Computed values

When HfTeS [C2/m] is calculated with r²SCAN+rVV10, the N(EF) is 0.093 per eV per atom.